Calculated properties

We ran DFT-r2SCAN on Ba₂PdZn₃Sn₄ [P4̄m2] and found that its Bader volume averaged over Ba sites is 27.3 Å³, its Bader volume averaged over Pd sites is 24.1 Å³, its Bader volume averaged over Zn sites is 19.6 Å³ and its Bader volume averaged over Sn sites is 28.9 Å³.
We ran DFT-r2SCAN on LaTaSn [P4/nmm] and found that its plasma frequency is 3.19 eV, its root mean square (RMS) electron velocity on the Fermi surface is 5.30 ×10⁵ m/s, its ρ_0λ product is 27.3 ×10⁻¹⁶ Ω m², its minimum plasma energy ħω_p is 1.55 eV, its ω_p,max is 3.76 eV and its ρ × λ (best axis) is 20.2 ×10⁻¹⁶ Ω m².
We ran DFT-r2SCAN on Y₃CrC₃ [Cmcm] and found that its Bader volume averaged over Y sites is 15.0 Å³, its Bader volume averaged over Cr sites is 14.7 Å³ and its Bader volume averaged over C sites is 18.0 Å³.
We ran DFT-r2SCAN on NiPd [Pmma] and found that its V/N is 13.0 Å³ per atom.
We ran DFT-r2SCAN on SrVOF₅ [Pbcm] and found that its m_h* (∥ b) is 19 mₑ, its m_h* along c is 24 mₑ and its hole effective mass along the a axis is 27 mₑ.
When Na₄Mn₃CrSe₈ [R3̄m] is calculated with DFT-r2SCAN, the V/N is 21.2 Å³ per atom.
We ran DFT-r2SCAN on BaCaMg [I4mm] and found that its heat of formation is -0.03 eV atom⁻¹.
When La₂MgZn₃Ge₄ [P4̄m2] is calculated with DFT-r2SCAN, the N(E_F) is 0.31 per eV per atom.